DFT results

ScAu2Al2 in C2/m, no. 12, no spin by r²SCAN → cell volume per atom 18 Å3/atom
NaClF2 in R-3m, no. 166 by r²SCAN → cell volume per atom 17 Å3/atom
Hf2N2S in Immm, no. 71 by HSE06 → cell volume per atom 17 Å3/atom
BaMnSbSe4 in P4/nbm, no. 125 by r²SCAN → cell volume per atom 31 Å3/atom
Ru2AgP3 in Pnma, no. 62 by r2SCAN+rVV10 → cell volume per atom 15 Å3/atom
PbMg2O4 in Pnma, no. 62 by r²SCAN → cell volume per atom 12 Å3/atom
NiVO2 in R-3m, no. 166 by r2SCAN+U → cell volume per atom 10 Å3/atom
Sr3HfO5 in P4/nmm, no. 129 by r²SCAN → cell volume per atom 18 Å3/atom